Computed values

## MoOCl4 on Cl-precovered Mo(321) (7.2 Cl/nm²), simulation cell of 1.11 nm² in the surface plane
rev-vdW-DF2 results
remark: an adsorbed state may be short-lived; it may split as it lands
shortest bond from adsorbate Mo to surface Mo: 2.55 Å
closest Cl(ads)–Mo(surf) contact: 2.44 Å
closest O(ads)–Mo(surf) contact: 2.00 Å
longest molybdenum-chlorine bond length in the adsorbate: 2.55 Å
adsorbate Mo–O bond length: 1.97 Å